optPBE-vdW gives NiCu4 (#87) ((001) in-plane biaxial strain of +2.4%, no out-of-plane cell relaxation) a density of states within about 0.2 eV of the Fermi level of 0.458 states/eV per atom, an energy relative to the unstrained cell of 11.43 meV/atom and a mean in-plane stress, positive in tension of 6.287 GPa.
r²SCAN+rVV10 predicts that Nb3Co2Cu (#164) has a density of states within about 0.2 eV of the Fermi level of 0.805 states/eV per atom.
SCAN+rVV10 predicts that AgGaSn2 (#123) has a density of states within about 0.2 eV of the Fermi level of 0.349 states/eV per atom.
PBEsol gives corundum V2O3 (R-3c) (-2% biaxial strain in the (10-10) plane) a density of states within about 0.2 eV of the Fermi level of 0.360 states/eV per atom, a spin polarisation near the Fermi level of 37.79 %, a largest spin moment on one atom of 0.843 μB, an energy relative to the unstrained cell of 9.578 meV/atom and a mean in-plane stress, positive in tension of -7.700 GPa. In experiments on unstrained V2O3 (R-3c), the ordered moment is 1.2 μB (for V).
v2-sregTM gives Lu2Mn3NiGe4 (#21) a density of states within about 0.2 eV of the Fermi level of 0.518 states/eV per atom, a spin polarisation near the Fermi level of 1.81 % and a largest spin moment on one atom of 2.327 μB.
PBEsol gives TiAl2 (#191) a density of states within about 0.2 eV of the Fermi level of 1.029 states/eV per atom and a mean Fermi velocity of 2.488 10⁵ m/s.
r²SCAN predicts that Rh7Ga (#225) (at the lattice parameters of Co7Ga) (remark: doubtful) has a density of states within about 0.2 eV of the Fermi level of 0.775 states/eV per atom.
PBEsol gives CoNi3 (#139) a density of states within about 0.2 eV of the Fermi level of 1.273 states/eV per atom, a mean Fermi velocity of 2.562 10⁵ m/s, a spin polarisation near the Fermi level of -74.79 % and a largest spin moment on one atom of 1.730 μB. In experiments on CoNi3 (Fm-3m), the ordered moment is 1.9 μB (for Co, neutron diffraction).
rSCAN predicts that Cr2Mn3Al (P4/mmm) (at 20 GPa) has a density of states within about 0.2 eV of the Fermi level of 0.504 states/eV per atom.
HSEsol gives SnBi3 (#25) a density of states within about 0.2 eV of the Fermi level of 0.418 states/eV per atom.
HSE06 predicts that In4N3P (#156) has a density of states within about 0.2 eV of the Fermi level of 0.072 states/eV per atom.
LDA+SOC gives HfZrCSe (P63mc) a density of states within about 0.2 eV of the Fermi level of 0.190 states/eV per atom.
SCAN gives SrAg4P2 (#166) a density of states within about 0.2 eV of the Fermi level of 0.079 states/eV per atom.
MS0 gives ZnPd2Cu (Fm-3m) a density of states within about 0.2 eV of the Fermi level of 0.166 states/eV per atom and a mean Fermi velocity of 9.926 10⁵ m/s.
PBEsol gives PdPtSi2 (Pmn21) a density of states within about 0.2 eV of the Fermi level of 0.260 states/eV per atom, a shear modulus (Hill average) of 75.13 GPa, a Young's modulus (Hill average) of 198.4 GPa, a Poisson's ratio (Hill average) of 0.320, a longitudinal speed of sound in a polycrystal of 5.306 km/s and a transverse speed of sound in a polycrystal of 2.729 km/s.
TM gives TiAg4Al (#65) a density of states within about 0.2 eV of the Fermi level of 0.400 states/eV per atom.
OFR2 gives Ge2S3Te (#156) a density of states within about 0.2 eV of the Fermi level of 0.368 states/eV per atom.
PBEsol predicts that CeAu2Mg (Fm-3m) (remark: doubtful: the average over energy may be far from the value at the Fermi level itself, and can even change the other way) has a density of states within about 0.2 eV of the Fermi level of 2.110 states/eV per atom.
r²SCAN+SOC predicts that Hf3VC4 (I4/mmm) has a density of states within about 0.2 eV of the Fermi level of 0.334 states/eV per atom.
r²SCAN predicts that Zr3NiN (#63) has a density of states within about 0.2 eV of the Fermi level of 0.492 states/eV per atom.
LDA gives Ag3BiS4 (#121) a density of states within about 0.2 eV of the Fermi level of 0.486 states/eV per atom.
LDA+SOC gives TiWS2Se2 (#164) (under an applied pressure of 6 GPa) a density of states within about 0.2 eV of the Fermi level of 0.330 states/eV per atom.
SCAN+rVV10 predicts that V2SiMoC4 (P3m1) (-1.5% biaxial strain in the (0001) plane, other dimensions held) has a density of states within about 0.2 eV of the Fermi level of 0.422 states/eV per atom, an energy relative to the unstrained cell of 8.222 meV/atom and a mean in-plane stress, positive in tension of -7.798 GPa.
LDA predicts that α-Ti (P63/mmc) (+3.6% shear strain between [0001] and [11-20]) has a density of states within about 0.2 eV of the Fermi level of 1.252 states/eV per atom, a mean Fermi velocity of 2.473 10⁵ m/s, an energy relative to the unstrained cell of 2.537 meV/atom and a shear stress of 1.243 GPa.
HSE06 predicts that Cr2Ta2C3 (C2/m) has a density of states within about 0.2 eV of the Fermi level of 0.255 states/eV per atom, a shear modulus (Hill average) of 179.6 GPa, a Young's modulus (Hill average) of 443.1 GPa, a Poisson's ratio (Hill average) of 0.234, a longitudinal speed of sound in a polycrystal of 6.801 km/s and a transverse speed of sound in a polycrystal of 4.010 km/s.
optPBE-vdW predicts that Mo4AlGeC2 (#187) has a density of states within about 0.2 eV of the Fermi level of 0.594 states/eV per atom.
HSE06 gives Sc5Ir (#12) a density of states within about 0.2 eV of the Fermi level of 0.821 states/eV per atom.
vdW-DF3-opt1 gives Ta3Ge4Si2 (#21) a density of states within about 0.2 eV of the Fermi level of 0.351 states/eV per atom.
PBEsol predicts that Ru4Zn2AlGe (#123) has a density of states within about 0.2 eV of the Fermi level of 1.035 states/eV per atom, a shear modulus (Hill average) of 102.1 GPa, a Young's modulus (Hill average) of 265.9 GPa, an elastic constant C11 of 384.2 GPa, an elastic constant C12 of 109.5 GPa and an elastic constant C13 of 179.6 GPa.
HSE06 gives TaWTi2C4 (P3m1) (on the lattice of TaWMo2C4) a density of states within about 0.2 eV of the Fermi level of 0.294 states/eV per atom.
optB86b-vdW predicts that MgPd2 (#227) (remark: doubtful) has a density of states within about 0.2 eV of the Fermi level of 0.580 states/eV per atom.
r²SCAN+rVV10 gives MoNi (#51) (at the lattice parameters of MoPt) a density of states within about 0.2 eV of the Fermi level of 1.000 states/eV per atom and a mean Fermi velocity of 2.919 10⁵ m/s.